With HSE06 hybrid DFT, we obtain for RaSrSmCu3O6 in P4mm (remark: 4f levels left out) a theoretical band gap Eg of 1.93 eV.
With r2SCAN meta-GGA, we obtain for CaCu10In in Pmmm a shortest Cu–Cu bond length of 2.43 Å, a nearest-neighbour Cu–In distance of 2.74 Å and a nearest-neighbour Ca–Cu distance of 2.91 Å.